Simulation summary

A (010) slab of Nb8Fe in Fmmm (t_film = 9.7 Å) was studied in PBEsol, where its D(E) averaged from about 0.2 eV below to about 0.2 eV above EF equals 1.036 states/eV per atom.

Within rev-vdW-DF2, BaRh2B2 in I4/mmm is found to have a D(E) averaged from about 0.2 eV below to about 0.2 eV above EF of 0.249 states/eV per atom.

A (100) slab of Cr2As in P4/nmm (t_film = 10.5 Å) was studied in PBEsol (remark: doubtful), where its D(E) averaged from about 0.2 eV below to about 0.2 eV above EF equals 0.821 states/eV per atom, its electron spin polarization in an energy window around EF equals -8.82 % and its highest spin moment of any atom equals 2.989 μB.

A (101) film of Sc3PdGa2 (about 9 Å thick ({310} on the underlying cubic axes)) was studied in HSE06, where its D(E) averaged from about 0.2 eV below to about 0.2 eV above EF equals 0.490 states/eV per atom.

Within mBEEF, a (100) film of SrAg2GaS4 (thickness ≈ 10 Å, indices referred to the ordered cell, Te substituted for the outermost S) is found to have a D(E) averaged from about 0.2 eV below to about 0.2 eV above EF of 0.449 states/eV per atom.

A (101) slab of Zr4ZnSb in P4/mcc (t_film = 4.3 Å) was studied in PBEsol, where its D(E) averaged from about 0.2 eV below to about 0.2 eV above EF equals 1.170 states/eV per atom.

A (11-20) slab of Ru2CoCu in P-6m2 (t_film = 7.8 Å) was studied in LDA, where its D(E) averaged from about 0.2 eV below to about 0.2 eV above EF equals 1.361 states/eV per atom, its electron spin polarization in an energy window around EF equals -3.90 % and its highest spin moment of any atom equals 1.580 μB.

Within HSE06, Sc3AuGa2 in P4/mmm (remark: doubtful) is found to have a D(E) averaged from about 0.2 eV below to about 0.2 eV above EF of 0.437 states/eV per atom.